Calculated properties

compound & symmetry & method & DOS near EF (about ±0.4 eV) [states/eV per atom] \\
\hline
Ti4Ir2Si3Ge & Amm2 & HSE12+SOC & 0.270 \\